Computed values

BiScTe3 (R3m)
functional: DFT (r2SCAN)
calculated E_g (direct): 1.35 eV

TiMoN2 (P-6m2), oxygen dissolved at low concentration
functional: DFT (r2SCAN)
enthalpy of solution of O substituting for N: -2.24 eV
enthalpy of solution of O substituting for N at the solubility limit: 1.35 eV
change in supercell volume on replacing one nitrogen atom with oxygen: 0.2 Å³